{"formula": "clean Co(0001) surface", "case": "MoF6 adsorbed, cell footprint 0.84 nm², gas pressure set to 10 Pa", "xc": "transition-state theory on optB88-vdW//r²SCAN+rVV10", "remark": "not checked against measurements", "log10 of the equilibrium fractional coverage by the intact molecule at 250 °C, ignoring reactions": 0.0}
{"formula": "AlN(0001) fully covered by NH2 and NH3 in a 3:1 ratio, one per top Al site", "case": "butanethiol adsorbed, cell footprint 1.00 nm², gas pressure set to 10 Pa", "xc": "transition-state theory on optB88-vdW//r²SCAN+rVV10", "remark": "not checked against measurements; the polar slab has an unscreened field", "log10 of the equilibrium fractional coverage by the intact molecule at 250 °C, ignoring reactions": -7.4}